compound; system; method; remark; transition level below conduction band (+1/-1) [eV]
O-site N dopant in low-density a-InGaZnO4 (5.24 g/cc); at an O site originally bonded to Zn at 1.99 Å, Zn at 2.00 Å, In at 2.05 Å, In at 2.16 Å; r²SCAN; "a learned potential made the glass; not checked against measurements, and a related check on crystals missed; the RPA puts such levels lower in energy; one site in one model"; 0.73